Computed values

[r2SCAN] Ge6Se5Te (C2/m): unit-cell edge length a = 17.64 Å, unit cell dimension b = 3.982 Å, unit-cell parameter c = 8.288 Å, density = 5.604 g/cm3, mean NN distance = 2.679 Å, ∠(a, c) of the conventional cell = 102.8 °
[PBEsol] Ni2PdCu6Sn3 (Imm2), at 20 GPa: cell volume per atom = 12 Å3/atom
[SevenNet-l3i5 (machine-learned potential)] HfAu2 (I4/mmm), at 6 GPa (remark: without LO-TO splitting): highest Γ-point phonon frequency = 141 cm^-1
[LDA] Hg₂Cd₂S₃Te (Pmmm, no. 47) (remark: doubtful: it includes the strain energy of another functional's geometry): formation energy = -0.4 eV/atom
[LDA] Ba2CaRuO6 (I4/m) (remark: not the ground state): net magnetization = 0.2 μB per atom
[PBEsol] Ga₂Al₅P₆As (R3m, no. 160): electron band mass = 0.33 mₑ
[LDA] spinel Al₂CdO₄, at 4 GPa (remark: doubtful): orientationally averaged effective hole mass (harmonic average) = 0.722 mₑ
[SevenNet-l3i5 (machine-learned potential)] GaIn₅As₃Sb₃ (Pmm2, no. 25): cell volume per atom = 32 Å3/atom